Calculated properties

formula	symmetry	system	functional	C off-centering distance d_off [Å]
zinc-blende ZnSe	F-43m	C on Zn's site, neutral	r2SCAN meta-GGA	0.00